First-principles data

H-covered Si(100)-(2×1) at 1 ML (one H per dimer atom), reaction Si-H* + SiCl4 → Si-SiCl3* + HCl (ligand exchange on a hydrogen-ended surface), surface supercell of 1.18 nm²
functional: ωB97M-V//r2SCAN+rVV10 with a CCSD(T) cluster correction
remark: not checked against measurements
Ea (relative to the adsorbed state): 2.24 eV
saddle-point energy relative to the separated reactants: 1.86 eV
Ea,rev (from adsorbed products): 1.66 eV
overall energy barrier including desorption (largest rise from any state to a later one): 2.24 eV

α-cristobalite SiO2(101) with 4.9 single silanols per nm², reaction O-Hf(C5H5)(NMe2)2* + H2O + H2O → O-Hf(C5H5)(NMe2)(OH)* + HNMe2 + H2O (co-reactant's ligand exchange; following O-H* + HfCp(NMe2)3 → O-Hf(C5H5)(NMe2)2* + HNMe2; the grafted Hf is bonded to one O of the surface), 1.63 nm² cell
functional: RPBE//r2SCAN+rVV10
remark: r2SCAN+rVV10 missed its lab check on barriers
Ea (relative to the adsorbed state): 0.07 eV
saddle-point energy relative to the separated reactants: 0.65 eV
Ea,rev (from adsorbed products): 0.93 eV
overall energy barrier including desorption (largest rise from any state to a later one): 0.65 eV